## pyrochlore Lu2V2O7
r2SCAN+U results
Young's modulus: 263 GPa

## LaCu3Cr4O12 (Im-3, cubic)
r2SCAN+U results
Young's modulus: 313 GPa

## Cu2ZnSiTe2Se2 (C2, monoclinic)
DFT (r2SCAN) results
Young's modulus: 75 GPa

## AgCuZnSnTe4 (I-4, tetragonal)
r2SCAN+rVV10 results
Young's modulus: 52 GPa